Calculated properties

According to r2SCAN meta-GGA, interstitial H near the interface between nitrided SiO2 and the polar faces of 4H-SiC (defect 1.1 Å deep in amorphous SiO2 from interface no. 1, nitridated SiO2 on the Si face of (0001) 4H-SiC, bonding to 1 C at net charge +2 and 1 Si at -1) (remark: one site in one model; shallow levels aren't counted) has a stable charge with the Fermi level at the VBM of 4H-SiC of 1 e and a stable charge with the Fermi level at the CBM of 4H-SiC of -1 e.